DFT results

At the harmonic transition-state theory on r²SCAN+rVV10//rev-vdW-DF2 level, breakdown of SiH3N(CH3)2 already adsorbed on tungsten (110) into N(CH3)2* and SiH3* (remark: the same calculation in rev-vdW-DF2 missed its lab check on barriers; it probably has a faster way to split) shows a log10 of the forward rate constant in s⁻¹ at 200 °C of 8.6, a log10 of the forward rate constant in s⁻¹ at 300 °C of 9.5, a log10 of the forward rate constant in s⁻¹ at 400 °C of 10.1, a log₁₀(k_−1/s⁻¹), reverse step, per site with θ = 1 for each reacting adsorbate, T = 300 °C of 6.4 and a log10 of the reactive uptake coefficient per gas-surface collision at T = 300 °C of 0.0.